Within r2SCAN+rVV10, Hf (0001) on top of NaF (110) (rock salt type) is found to have an interfacial separation of 2.25 angstrom.